First-principles data

When AgBaScSe<sub>3</sub> (P2<sub>1</sub>/m, monoclinic) (+1.6% biaxial strain in the (001) plane) is calculated with SCAN0, the theoretical smallest direct gap is 2.586 eV.